Simulation summary

α-cristobalite SiO₂(101) surface with 4.9 single silanol groups per nm², Y atom (in C10H10O3Y; bonded to 8 C, and to 2 O of the surface) of the adsorbed product of the step O-Y(C5H5)2* + O3 → O-Y(C5H5)(C5H5O3)* (earlier: YCp3 binds at O-H and loses Cp as CpH), surface concentration Γ = 0.61 nm⁻²
functional: r²SCAN on r²SCAN+rVV10 geometries
remark: the product may have lower forms
Bader charge on Y in the ground state: 2.04 e
Bader atomic charge q(Y) in the core-hole final state, hole charge counted: 2.15 e
change in adsorbate Bader electron population from the ground state to the core-hole state (overestimates electron transfer): 0.19

Y interstitial in a-NbN, geometry-optimized from the largest cavities, site average
functional: r²SCAN
remark: a learned potential made the glass
Bader effective charge of Y at the easiest hop's saddle, positive for electron loss: 1.78 e
volume of the Bader basin of Y at the easiest hop's saddle: 13.7 Å3
magnetic moment on Y at the transition state for the lowest-energy-barrier hop: 0 μB
d_min(Y–X), X = any atom, at the lowest-energy-barrier saddle point: 2.20 Å

monoclinic HfO2(001) between Ti3AlC(001) electrodes, added Y atom (bonded to 6 O at 2.16 to 2.46 Å and 1 Al at 3.41 Å; 2.9 Å into the monoclinic HfO2(001) from the electrode's outer plane) at Y on Hf's site (2.9 Å into the monoclinic HfO2(001) from the electrode's outer plane) in a stack
functional: r²SCAN
remark: one small model of the interface; the stack's own moments are left out
Bader charge on Y in the ground state: 2.18 e
number of screening electrons drawn onto the core-hole atom in states within roughly 1 eV of the Fermi energy: 0.50

Y_Mo substitutional defect in amorphous Mo₂C, mean across local environments, one per site
functional: r²SCAN
remark: a learned potential made the glass
Bader charge of Y: 1.41 e
V_Bader(Y): 12.7 Å3
m_Y: 0 μB
distance between Y and the closest atom: 2.38 Å

an extra Y atom in porous organosilicate glass (SiCOH) with two methyl groups to three Si, charge +1, mean over cells
functional: r²SCAN
remark: the glass is a bond-switching model
Bader net charge q_B of Y at the initial site of the migration path: 2.28 e
total magnetic moment in the initial state of migration: 0.0 μB
first-neighbor distance of Y at the starting point of the migration path: 2.04 Å
distortion energy of the amorphous matrix in the initial state of migration: 10.27 eV

Y interstitial in amorphous SiOCN with an H content of 11%, charge state +3, averaged over the lowest-energy site in each cell
functional: r²SCAN
remark: the glass is a bond-switching model
Bader charge of Y: 2.33 e
net magnetic moment (spin): 0.0 μB

an extra Y atom in amorphous Ru50Zr50, relaxed from the largest voids, mean over sites
functional: r²SCAN
remark: a learned potential made the glass
Bader effective charge of Y at the easiest hop's saddle, positive for electron loss: 1.32 e
volume of the Bader basin of Y at the easiest hop's saddle: 15.7 Å3
magnetic moment on Y at the transition state for the lowest-energy-barrier hop: 0 μB
d_min(Y–X), X = any atom, at the lowest-energy-barrier saddle point: 2.63 Å

dinickel silicide (Pnma), yttrium incorporated on the silicon sublattice (Y_Si)
functional: r²SCAN
Bader charge on Y: 1.47 e
Y site moment, m(Y): 0 μB
trace of the relaxation volume tensor: 15.0 Å3
nearest Y–Ni separation: 2.49 Å
nearest Y–Si separation: 3.08 Å